compound	space group	system	theory	E_surf [J/m^2]
Al6Pd5	C2/m	(010)-oriented surface, 12.6 Å thin film	r2SCAN	1.35